Task: estimate the r2SCAN+rVV10 result for the (10-14) ordered Sr0.5Ca0.5Se0.5S0.5 surface (R3m, rhombohedral) (terminated by SrCaSeS over SrCaSeS).
Answer: average surface energy 0.56 J/m2 and average of the principal surface stresses (mean of both faces, tension positive) 0.9 N/m

Task: estimate the r2SCAN meta-GGA result for the (20-1) Sm2Cr2C3 surface (C2/m, monoclinic) (terminated by Sm over C and, on the other side, terminated by C over Cr).
Answer: average surface energy 1.71 J/m2 and average of the principal surface stresses (mean of both faces, tension positive) -0.2 N/m

Q: What does r2SCAN+U give for the (311) Ni4TiGeO8 surface (F-43m, cubic) (terminated by a half-occupied layer of Ni over 4 O and Ge and, on the other side, terminated by a half-occupied layer of Ni over 4 O and Ti)?
A: The average surface energy is 1.79 J/m2, the filled surface-state position with respect to the VB maximum is 1.01 eV, the offset of the empty surface band minimum below the bulk CBM is 0.83 eV and the average of the principal surface stresses (mean of both faces, tension positive) is 0.7 N/m.

Task: estimate the r2SCAN meta-GGA result for the (110) TmRh3C surface (Pm-3m, cubic) (terminated by TmRhC over 2 Rh and, on the other side, terminated by 2 Rh over TmRhC).
Answer: average surface energy 2.31 J/m2 and average of the principal surface stresses (mean of both faces, tension positive) 2.9 N/m

Q: What does r2SCAN meta-GGA give for the (001) Pd4Si surface (Cmmm, orthorhombic) (terminated by 2 Pd over Pd2Si and, on the other side, terminated by Pd2Si over 2 Pd)?
A: The average surface energy is 1.57 J/m2 and the average of the principal surface stresses (mean of both faces, tension positive) is 2.1 N/m.

Task: estimate the r2SCAN meta-GGA result for the (110) ordered Mg0.5Cd0.25Zn0.25S surface (I-42m, tetragonal) (terminated by S over 2 Mg and, on the other side, terminated by CdZnS2 over S).
Answer: average surface energy 0.59 J/m2, filled surface-state position with respect to the VB maximum 0.12 eV and average of the principal surface stresses (mean of both faces, tension positive) 0.1 N/m

Q: What does r2SCAN meta-GGA give for the (011) Zn2NiO4 surface (Imma, orthorhombic) (terminated by Ni over Zn and, on the other side, terminated by Zn over 3 O)?
A: The average surface energy is 1.77 J/m2 and the average of the principal surface stresses (mean of both faces, tension positive) is -1.6 N/m.

Task: estimate the r2SCAN meta-GGA result for the (101) surface of ZnIn4Ga (I422) (ending in In over Ga and, on the other side, ending in In over Zn).
Answer: average surface energy 0.45 J/m2 and average of the principal surface stresses (mean of both faces, tension positive) 0.9 N/m